Computed values

CuSeO4 (Cmcm), +1.5% uniaxial strain along [100] by DFT-PBEsol -> longest distance from O to its first shell of neighbours 1.703 Å, mean transverse strain -0.584 %